Calculated properties

r2SCAN+rVV10 gives atomic F adsorbed on amorphous SiO2 with 4.1 F per nm² (coverage 0.69 per nm²) (remark: one small patch, and a learned potential made the glass; the surface is metastable, as it has a lower form; a bond of the surface opens) a Q_Bader(adsorbate), net of -0.85 e, a VL shift upon adsorption of 0.15 eV and an absolute Hirshfeld spin moment of the adsorbate of 0.00 μB.
RPBE gives a regular Hf-O bond near the interface of amorphous HfO2 on amorphous InGaZn4O7 (1.7 Å into the amorphous HfO2 from interface 2, total charge 0, reaction: among the atoms of Hf-O + HF, a step that breaks In-F, Zn-F, Hf-O, Hf-O and O-H and forms Zn-O, O-H, Hf-F and Hf-F) (remark: one path at one site in one model; may include a change elsewhere in the stack; not checked against measurements) an energy change of the reaction (products minus reactants) of 1.11 eV.
transition-state theory on rev-vdW-DF2//r2SCAN+rVV10 gives the reaction Ru(EtCp)2 → C14H17Ru* + H* (by C-H scission; Ru(EtCp)2 = bis(ethylcyclopentadienyl)ruthenium) at a full inhibitor layer of bis(dimethylamino)dimethylsilane (bound by SiMe2(NMe2)2 → SiC6H17N2* + ½ H2; 1.9 per nm²) on bare Ru(0001) (1.57 nm² cell, gas at 10 Pa) (remark: not checked against measurements; an unconfirmed saddle; assumes that the H is carried off; the inhibitors move aside, over an unknown barrier; with estimated vibrations) a log10 of the site-normalised net rate (s⁻¹) at 150 °C, parallel reactions not considered of -2.6, a log10 of the site-normalised net rate (s⁻¹) at 250 °C, parallel reactions not considered of -2.4 and a log10 of the site-normalised net rate (s⁻¹) at 350 °C, parallel reactions not considered of -2.2.
LAK ΔSCF on r2SCAN geometries predicts that an In atom (with a share of the trapped electrons; neighbours O at 2.14, 2.17, 2.34 and 2.45 Å; nearest metal Zn at 2.62 Å; 1.8 Å from the defect) at an O vacancy (charge 0; the missing O was bonded to 2 In and 2 Zn; nearest metals Zn at 1.7 Å, In at 1.8 Å, In at 2.5 Å, Zn at 2.6 Å and Zn at 3.5 Å) in amorphous InGaZnO_x (In/Ga/Zn molar ratio 1/1/2) (remark: not checked against measurements; a learned potential made the glass) has an In 3d BE shift vs. mean In BE of the defect-free film of -0.35 eV.
transition-state theory with Eckart tunneling on PW6B95-D3(BJ)//ωB97X-D3(BJ) predicts that the gas-phase reaction HfI4 + Si(OH)(OSiH3)3 → Hf(OH)I3 + SiI(OSiH3)3 (second reactant: a molecular model of a lone silanol; surface modeled: silica) (remark: not checked against measurements; another of the model's groups binds in the highest saddle, which may lie too low) has a log₁₀[k_∞(100 °C)/(cm³ molec⁻¹ s⁻¹)] of -19.3, a log₁₀[k_∞(200 °C)/(cm³ molec⁻¹ s⁻¹)] of -19.0, a log₁₀[k_∞(300 °C)/(cm³ molec⁻¹ s⁻¹)] of -18.7 and a log₁₀[k_∞(400 °C)/(cm³ molec⁻¹ s⁻¹)] of -18.4.
r2SCAN+rVV10 predicts that Sc,F-codoped polar orthorhombic HfO₂ (Pca2₁) with Sc on 12.5% of cation sites and F on 6.25% of anion sites (zero stress, single Hf₂₈Sc₄O₆₀F₄ SQS, homogeneous polarization switching via the tetragonal phase) (remark: the tetragonal structure is distorted) has an anion switching displacement relative to the cations (mean) of 0.564 Å and an effective charge of an anion over its travel of -1.81 e.
ωB97M-V//r2SCAN+rVV10 with a CCSD(T) cluster correction predicts that the reaction Si2H6(g) → Si2H5* + H* (dissociative adsorption; Si2H5 goes to the Ge atom and H to the Si atom) at the two atoms of one dimer (bare Si and bare Ge) on otherwise H-covered Si(001)-2×1 (2.36 nm² cell) (remark: not checked against measurements) has a ΔE_ads before reaction (negative if bound) of -0.54 eV and a reaction energy relative to the separated reactants of -2.43 eV.
B2GP-PLYP-D3(BJ)//ωB97X-D3(BJ) gives the gas-phase ion-pair formation e⁻ + B(SiMe3)Cl2 → BCl2⁻ + SiMe3⁺ + e⁻ (remark: not checked against measurements) a thermodynamic threshold energy at 0 K of 8.74 eV.
PBEsol predicts that wz-GaN:Li,Zr with 4.17% Li and 8.33% Zr as percentages of all cation sites (fully relaxed Ga₄₂Zr₄Li₂N₄₈ supercell, one special quasi-random structure) (remark: not checked against measurements) has a unit-cell parameter a of 3.220 Å and a c-axis length of 5.204 Å.
r²SCAN gives a Zn atom (bonded to 4 O at 1.89 to 2.11 Å) in non-crystalline In-Zn oxide of metal composition In:Zn = 1:3 (pristine structure from quench run 2) (remark: such values missed their lab check; a learned potential made the glass) a ⁶⁷Zn C_Q of 27.6 MHz and an asymmetry η_Q of the quadrupole coupling tensor of 0.85.
PBEsol gives the Σ17 (334)[1-10] symmetric tilt grain boundary in rock-salt MgO (remark: not checked against measurements) a grain boundary energy of 2.158 J m-2.
PBE0-D3(BJ)//ωB97X-D3(BJ) gives the gas-phase dissociative ionization e⁻ + Si(OMe)2 → Si(OMe)⁺ + OCH3 + 2 e⁻ (remark: not checked against measurements) a thermodynamic threshold energy at 0 K of 10.89 eV.
r2SCAN+rVV10//rev-vdW-DF2 gives CH₃CCH(a) → CH₃C(a) + CH(a), NiAl(110), Al/Ni termination (remark: the same calculation in rev-vdW-DF2 missed its lab check) a forward activation barrier from the adsorbed reactant of 1.68 eV and an apparent activation barrier, referenced to the gas-phase reactant of -0.61 eV.
r2SCAN+rVV10 predicts that polar orthorhombic (Pca21) HfO2 with Sr on 3.12% of the cation sites and compensating vacancies on 1.56% of the O sites ((111) film at 0% biaxial strain, one quasi-random Hf31SrO63 cell, uniform polarization reversal with the polar and spacer layers swapping roles) (remark: another path to the same state is lower) has a volume per cation site at the transition state of 34.82 Å^3 and a theoretical energy band gap (at the transition state) of 4.2 eV.
r²SCAN predicts that Cl at the Σ5 (310)[001] symmetric tilt grain boundary in fcc Ir (substituting for Ir, 4.28 solute atoms per nm²) (remark: the solute changed the boundary's structure) has a shortest Cl–Ir interatomic distance of 2.52 Å, a Q_Bader of solute Cl of -0.35 e and an additional expansion perpendicular to the boundary plane vs. the clean boundary of 0.20 Å.
r2SCAN+rVV10 gives ZB GaN containing 4.17% calcium and 2.08% tantalum (cation basis) (fully relaxed Ga₄₅Ca₂TaN₄₈ supercell, one special quasi-random structure) (remark: not checked against measurements) an energy difference from the wurtzite phase, E − E_wurtzite of 30.9 meV per formula unit.